Calculated properties

| Crystal | Space group | Method | ε∞ | Refractive index n | Birefringence Δn | Normal-incidence reflectance below the band gap | Clamped-ion polarisability [Å³ per formula unit] |
|---|---|---|---|---|---|---|---|
| Ruddlesden-Popper Sr2ZrO4 | I4/mmm | HSE06 | 3.69 | 1.92 | 0.023 | 0.099 | 12.2 |